Formula  Symmetry  System  Functional  Result
diantimony tritelluride (Sb$_2$Te$_3$)  -  recoiling Sb atom, tetradymite structure, bonded to 6 Te, 140-atom cell at 0 K, at r2SCAN+rVV10's lattice, kicked about 3° off [11-20], 43° from pointing at a bonded neighbour, on a line that passes 0.2 Å from the Sb atom 4.3 Å ahead, one trajectory after a recoil of 7.57 eV  r²SCAN molecular dynamics  PKA displacement at t = 79.7 fs 1.80 angstrom; PKA displacement at t = 115.28 fs 1.99 angstrom; PKA displacement at t = 175.28 fs 2.20 angstrom; PKA displacement at t = 257.78 fs 2.42 angstrom; PKA displacement at t = 385.28 fs 2.34 angstrom; PKA displacement at t = 572.78 fs 2.60 angstrom
boron nitride (BN)  -  recoiling B atom, hexagonal BN structure, bonded to 3 N, 192-atom cell at 0 K, at r2SCAN+rVV10's lattice, kicked along [-0.54 -0.46 1 0.4], 43° from pointing at a bonded neighbour, on a line that passes 0.8 Å from the B atom 5.0 Å ahead, one trajectory after a recoil of 32.6 eV  r²SCAN molecular dynamics  PKA displacement at t = 23.41 fs 3.54 angstrom; PKA displacement at t = 34.01 fs 3.78 angstrom; PKA displacement at t = 50.78 fs 4.16 angstrom; PKA displacement at t = 75.96 fs 4.57 angstrom; PKA displacement at t = 113.91 fs 4.57 angstrom; PKA displacement at t = 172 fs 4.44 angstrom
SiC  P63mc  recoiling C atom, 4H polytype, on one of the polytype's inequivalent sites, bonded to 4 Si, 192-atom cell at 0 K, kicked about 3° off [0001], 68° from pointing at a bonded neighbour, on a line that passes 0.2 Å from the Si atom 3.1 Å ahead, one trajectory after a recoil of 97.2 eV  r²SCAN molecular dynamics  PKA displacement at t = 269.82 fs 2.89 angstrom; PKA displacement at t = 405.03 fs 2.86 angstrom
cubic gallium(III) antimonide (GaSb)  F$\bar{4}$3m, #216  recoiling Ga atom, bonded to 4 Sb, 144-atom cell at 0 K, kicked along [-1 1 0.2], 43° from pointing at a bonded neighbour, on a line that passes 0.6 Å from the Ga atom 4.3 Å ahead, one trajectory after a recoil of 7.57 eV  r²SCAN molecular dynamics  PKA displacement at t = 5.19 fs 0.24 angstrom; PKA displacement at t = 7.68 fs 0.35 angstrom; PKA displacement at t = 12.8 fs 0.57 angstrom; PKA displacement at t = 18.22 fs 0.79 angstrom; PKA displacement at t = 27.2 fs 1.12 angstrom; PKA displacement at t = 40.33 fs 1.53 angstrom